{"formula": "excess sulfur atom in a-Ru₅₀Ta₅₀", "case": "in one cell, at the highest saddle of the easiest endless path, with nearby atoms Ru 2.25, Ta 2.30, Ta 2.35, Ta 2.37, Ru 2.38, Ta 2.71 Å away", "xc": "r²SCAN", "remark": "a learned potential made the glass", "Bader charge on S [e]": -1.14, "approximate volume change per added S atom [Å^3]": 15.1, "maximum host-atom displacement (Ta atom) [Å]": 0.87}
{"formula": "zinc-blende ZnS", "case": "defect pair of a S monovacancy and Al replacing Zn, charge state -1", "xc": "r²SCAN", "S Bader charge (mean of 2 atoms, 4.1 Å from defect centre) [e]": -0.94, "Bader charge of one S atom 4.4 Å from the defect center [e]": -0.94, "S Bader charge (mean of 2 atoms, 4.8 Å from defect centre) [e]": -0.94, "Bader charge of one Zn atom 5.3 Å from the defect center [e]": 0.93}